Computed values

the antipolar Pbca phase of Hf0.5Zr0.5O2 with 3.12% of anion sites occupied by N and 1.56% of O sites left vacant for charge compensation (epitaxially strained to the (111) plane of the polar phase at +2% biaxial strain, in its own lowest-energy orientation, single Hf16Zr16O61N2 SQS) was studied in r2SCAN+rVV10, where its average Bader charge of Hf equals 2.71 e, its average Bader charge of Zr equals 2.68 e, its average Bader charge of O equals -1.36 e and its average Bader charge of N equals -1.71 e.